LDA gives Ga2S5 (gallium sulfide) (C2/m) an average electron effective mass of 0.27 m_e. GGA-PBEsol predicts that KCd2InSe4 (potassium cadmium indium selenide) (I-42m) (remark: doubtful: it relaxed to a cell whose proportions differ from the given one's by over 8%) has an average electron effective mass of 0.11 m_e.